Q: What does MACE-MPA-0 (machine-learned potential) give for Ru at the Si position in akimotoite (MgSiO3) (site fraction 1/14)?
A: The substitution energy is 6.03 eV.

Task: estimate the DFT-r2SCAN result for hexagonal W3Ni2Al3 (P-62m, hexagonal).
Answer: a-axis lattice constant 6.934 Å, c-axis lattice parameter 2.769 Å, D_calc 10.80 g/cm^3, avg. NN distance r_NN 2.594 Å and mean nearest-neighbour (NN) distance of nickel for a coordination number of 11 2.623 Å

Q: What does DFT-r2SCAN give for the tetragonal Au6CuIn2(001) surface (P4_2/mnm, tetragonal) (8.0 Å slab)?
A: The mean density of states in a window of roughly ±0.2 eV centred on E_F is 0.395 states/eV per atom.

Task: estimate the HSEsol result for the orthorhombic YGe(100) surface (Pnma, orthorhombic) (7.9 Å slab).
Answer: mean density of states in a window of roughly ±0.2 eV centred on E_F 0.569 states/eV per atom